DFT results

## amorphous multicomponent oxide with In, Ga and Zn cations in a mole ratio of 2:1:3, O atom (of a hydroxyl; neighbours Zn at 2.06 Å (which has 4 O), In at 2.08 Å (5 O), Zn at 2.26 Å (5 O); H at 1.039 Å; 1.04 Å from the defect) at an O vacancy holding two H (charge +2; as one H on metal and a hydroxyl; the missing O was bonded to 3 In and 1 Zn; nearest metals In at 2.0 Å, Zn at 2.3 Å, In at 2.4 Å, In at 2.8 Å and Zn at 2.8 Å)
LAK ΔSCF on r2SCAN geometries results
remark: a learned potential made the glass; without the cell's charged background, about 0.2 eV higher per unit of positive charge
O 1s core-level binding energy shift relative to the O average in the defect-free film: 1.21 eV